Simulation summary

Formula & Symmetry & Functional & Result \\
\hline
AuCoNi$_{2}$Si$_{4}$ & Pm, monoclinic & r2SCAN & average DOS within approximately ±0.2 eV of the Fermi level 0.288 states/eV per atom \\
GeHf$_{2}$O$_{6}$ & P$\bar{3}$m1, trigonal & MACE-MPA-0 (machine-learned potential) & bulk modulus 232 GPa \\